First-principles data

## 4H-Ag, -1.2% [11-20] uniaxial strain
r2SCAN meta-GGA results
mean transverse normal strain: 0.399 %

## Y<sub>2</sub>FeZnC (yttrium iron zinc carbide) (P4/mmm), +3.6% [110] uniaxial strain
r2SCAN meta-GGA results
mean transverse normal strain: -1.032 %

## Ag<sub>3</sub>AuSe<sub>2</sub> (silver gold selenide) (R32), -1% [11-20] uniaxial strain
r2SCAN meta-GGA results
mean transverse normal strain: 0.408 %

## ordered W<sub>0.5</sub>Mo<sub>0.5</sub>S<sub>1.5</sub>Se<sub>0.5</sub> (P3m1), +1.2% [0001] uniaxial strain
r²SCAN+D3(BJ) results
mean transverse normal strain: -0.040 %

## Cd3 S2 Se4 Zn3 (P3m1), -0.8% [1-100] uniaxial strain
HSE06 hybrid DFT results
mean transverse normal strain: 0.251 %

## RbMgAgTe<sub>2</sub> (rubidium magnesium silver telluride) (I-4m2), -1% [001] uniaxial strain
r2SCAN meta-GGA results
mean transverse normal strain: 0.206 %

## Cu1 K1 Na4 O2 Se1 (P4/mmm), -3% [001] uniaxial strain
r2SCAN meta-GGA results
mean transverse normal strain: 0.644 %

## Ba<sub>2</sub>Sb (barium antimonide) (I4/mmm), -0.5% [110] uniaxial strain
r2SCAN meta-GGA results
mean transverse normal strain: 0.080 %